Simulation summary

At the level of a mean-field microkinetic model on RPBE//rev-vdW-DF2 (worse than guessing on published processes), thermal ALD of MoSi2 on Mo/Si-terminated tetragonal MoSi2(110) from MoBr4, then SiHCl3, then H2 (doses: 10 Pa for 2 s then 100 Pa for 10 s then 100 Pa for 10 s, with 5 s purges) (remark: this model missed its lab check; growth from the precursor alone may be false; some by-products' volatility is assumed; self-limited growth; the amount may depend on the film's assumed reach) shows a net Mo growth per cycle (300 °C) of 8.6 atoms/nm² and a net Si growth per cycle (300 °C) of 17 atoms/nm².

According to a mean-field microkinetic model on RPBE//rev-vdW-DF2 (worse than guessing on published processes), Mo deposition on an Mo(321) substrate by thermal ALD with sequential exposures to MoOCl4 and then SiH4 (doses: 10 Pa for 2 s then 100 Pa for 10 s, with 5 s purges) (remark: this model missed its lab check; every site acts as a step edge in the model; saturation is unsure, as dense layers rebuild the surface; self-limited growth, with solid SiO2 favoured; the outcome rests on a by-product's vapour pressure, which is very unsure; the cycles swing, perhaps falsely, and their mean is taken) has a net Mo growth per cycle (300 °C) of 0.17 atoms/nm².

According to a mean-field microkinetic model on rev-vdW-DF2 (worse than guessing on published processes), thermal ALD of Mo5Si3 on Si-terminated Mo5Si3(110) from MoH2Cp2, then SiH4, then H2 (doses: 10 Pa for 2 s then 100 Pa for 10 s then 100 Pa for 10 s, with 5 s purges) (remark: this model missed its lab check; the model has no sink for the precursor's carbon, so any that stays limits growth; no growth of Mo5Si3, with solid SiC favoured; that may be false, as this functional puts deposition too far uphill) has a net Mo growth per cycle (300 °C) of 0.00 atoms/nm², a net Si growth per cycle (300 °C) of 0.00 atoms/nm², a net Mo growth per cycle (400 °C) of 0.00 atoms/nm² and a net Si growth per cycle (400 °C) of 0.00 atoms/nm².

At the level of a mean-field microkinetic model on rev-vdW-DF2 (worse than guessing on published processes), thermal ALD of Mo2N on Mo/N-terminated β-Mo2N(001) from MoF6, then NH3, then H2 (doses: 10 Pa for 2 s then 100 Pa for 10 s then 100 Pa for 10 s, with 5 s purges) (remark: this model missed its lab check; the model lacks some of a nitride's states, so a lack of growth may be false; saturation is unsure, as dense layers rebuild the surface; no growth of Mo2N; that may be false, as this functional puts deposition too far uphill) shows a net Mo growth per cycle (100 °C) of 0.00 atoms/nm², a net N growth per cycle (100 °C) of 0.00 atoms/nm², a net Mo growth per cycle (200 °C) of 0.00 atoms/nm², a net N growth per cycle (200 °C) of 0.00 atoms/nm², a net Mo growth per cycle (300 °C) of 0.00 atoms/nm² and a net N growth per cycle (300 °C) of 0.00 atoms/nm².